Calculated properties

When interstitial H in amorphous InGaZnO4 of low density (5.24 g/cm³) (168-atom sample no. 5, Fermi level at the conduction band minimum, against ½H2) is calculated with HSE06 (relaxed in HSE06) (remark: a learned potential made the glass; the activation energy is too high, to judge by measurements), the combined formation (lowest) and long-range migration energy, E_f + E_b, in the +1 charge state is 0.43 eV.
We ran HSE06 (relaxed in HSE06) on interstitial hydrogen in amorphous indium gallium zinc oxide (In:Ga:Zn = 4:2:3) (168-atom sample no. 2, Fermi level at the conduction band minimum, against ½H2) (remark: a learned potential made the glass; the activation energy is too high, to judge by measurements) and found that its combined formation (lowest) and long-range migration energy, E_f + E_b, in the +1 charge state is 0.12 eV.